First-principles data

According to DFT (PBE), ordered Mg0.5Cd0.5Te (space group Pmn21) (fixed MgZnTe2 cell) has a calculated band gap of 1.7 eV.

At the SevenNet-0 (machine-learned potential) level, Sr2SnNbO6 (space group P4/mmm) shows a polycrystalline shear modulus in the Voigt-Reuss-Hill approximation of 69.87 GPa, a Hill Young's modulus EH of 179.8 GPa, an elastic stiffness coefficient c11 of 275.4 GPa, an elastic stiffness coefficient c12 of 65.06 GPa, an elastic stiffness coefficient c13 of 76.53 GPa and an elastic stiffness coefficient c33 of 276.3 GPa.

At the DFT (PBEsol) level, ordered Sn0.25Ge0.25Si0.5O2 (space group Pm) (remark: doubtful: it includes the strain energy of another functional's geometry) shows a formation enthalpy of -2.2 eV/atom.

At the DFT (PBEsol) level, TiBiAl2O6 (space group R3) (shear strain of +4.5% between the [11-20] and [1-100] directions) shows an average nearest-neighbor distance ⟨dNN⟩ of 1.932 angstrom, a min. Bi–1NN distance of 2.275 angstrom and a largest Bi–ligand distance in the first coordination shell of 2.537 angstrom.